Q: What does r2SCAN+rVV10 with HSE06 band edges give for interstitial Bi in SrMg2Bi2 (space group P-3m1)?
A: The unpaired-spin count for q = +3 is 0.00, the unpaired-spin count for q = +2 is 1, the unpaired-spin count for q = 0 is 1 and the unpaired-spin count for q = -1 is 0.00.

Q: What does HSE06 give for a random substitutional alloy of CuxAg1−xGaS2 (x = 0.875) (space group I-42d)?
A: The bandgap calculated with spin–orbit coupling (SOC) is 2.10 eV and the calculated bandgap bowing coefficient b is 0.43 eV.

Q: What does r2SCAN+U give for the (010) samarium cobaltite perovskite surface (terminated by a half-occupied layer of Co, with O beneath) (remark: 4f levels left out)?
A: The energy of occupied surface states above the valence band maximum is 0.38 eV and the isotropic part of the surface stress tensor (positive for tension) is -1.3 N/m.

Q: What does r2SCAN with HSE06 band edges give for Cl on O's site in MoO3 (space group P63/m) (site 6h at 0.01 0.28 0.25) (remark: further charges may be stable)?
A: The (+/0) level relative to the valence band maximum is 2.80 eV and the (+/0) level's depth below the conduction band minimum is 1.52 eV.

Task: estimate the HSE06 result for the (110) facet of lithium ozonide (LiO3) (space group Imm2) (O-terminated, with LiO beneath, from the bulk band edges).
Answer: conduction band minimum below the vacuum level 4.3 eV

Task: estimate the r2SCAN+rVV10 with HSE06 band edges result for Mg on Cd's site in Mg2CdSe3 (space group Cc) (in the growth that favours it most).
Answer: ΔEf(q = +2) with the Fermi energy at the VBM 0.78 eV and ΔEf(q = 0) with the Fermi energy at the VBM 0.03 eV

Task: estimate the HSE06 result for the (011) CuAlTeS surface (space group I212121) (S-terminated, with Al beneath, from the bulk band edges).
Answer: conduction band minimum below the vacuum level 4.3 eV

Q: What does r2SCAN with HSE06 band edges give for the point defect N_O in NaI3O8 (space group P-4) (Wyck. 4h, x/a = 0.09, y/b = 0.73, z/c = 0.14) (remark: further charges may be stable)?
A: The unpaired-spin count for q = +3 is 0.00, the unpaired-spin count for q = +2 is 1 and the unpaired-spin count for q = -1 is 0.00.

Task: estimate the r²SCAN result for BeSiAsP (space group I212121).
Answer: shortest Be–P bond length 2.19 Å, shortest Be–As bond length 2.24 Å and shortest Si–P bond length 2.27 Å

Q: What does r2SCAN+rVV10 with HSE06 band edges give for the point defect C_As in Ca3In2As4 (space group Pnnm) (4g site at (0.26, 0.57, 0), under growth conditions most favorable to the defect)?
A: The ΔEf(q = 0) with the Fermi energy at the VBM is 3.19 eV and the ΔEf(q = -1) with the Fermi energy at the VBM is 3.20 eV.

Q: What does r2SCAN with HSE06 band edges give for the point defect Li_Mg in BaMgO2 (space group P4/nmm) (remark: further charges may be stable)?
A: The (0/−) level relative to the valence band maximum is 1.20 eV and the (0/−) level's depth below the conduction band minimum is 2.98 eV.

Q: What does HSE06 give for a random substitutional alloy of BeTe1−xSex (x = 0.508) (space group F-43m)?
A: The calculated bandgap is 2.9 eV.

Task: estimate the r²SCAN result for the (100) facet of bismuth germanate (Bi4Ge3O12) (space group I-43d) (terminated by a half-occupied layer of Ge, with 2 O beneath).
Answer: out-of-plane displacement of outer germanium atoms (positive away from the slab centre) -0.17 Å

Task: estimate the r2SCAN+rVV10 with HSE06 band edges result for the point defect Br_S in Ga2TeS4 (space group I4/m) (in the growth environment that most promotes this defect) (remark: further charges may be stable).
Answer: ΔHf (EF = E_VBM + Eg/2) 1.74 eV

Task: estimate the r²SCAN result for the (10-10) Sc3AgAl3Si2 surface (space group P-62m) (Sc-terminated, with Si beneath).
Answer: isotropic part of the surface stress tensor (positive for tension) 1.4 N/m

Task: estimate the r²SCAN result for the (0001) surface of Ti2AlC (space group R3m) (ending in Ti over C and, on the other side, ending in Al over Ti).
Answer: averaged surface energy E_surf 2.06 J/m^2 and azimuthally averaged mean surface stress (tensile > 0) 2.0 N/m